Calculated properties

- gas-phase oxidative addition of CH3OH to Rh(CH2CHCH2)(CO) to form RhH(CH2CHCH2)(CH3O)(CO): ωB97X-D3(BJ) Hirshfeld charge of Rh in the first reactant 0.19 e, internuclear distance of the reacting O–H bond in the second reactant 0.96 Å, Mayer's bond order for the reacting oxygen-hydrogen bond in the second-listed reactant 0.98, Hirshfeld charge on O in the second reactant -0.26 e
- gas-phase oxygen transfer Rh(EtCp) + N2O → RhO(EtCp) + N2: ωB97X-D3(BJ) Hirshfeld charge of Rh in the first reactant 0.23 e, internuclear distance of the reacting N–O bond in the second reactant 1.18 Å, Mayer's bond order for the reacting nitrogen-oxygen bond in the second-listed reactant 1.74, Hirshfeld partial charge on N at the reaction site of the second reactant 0.22 e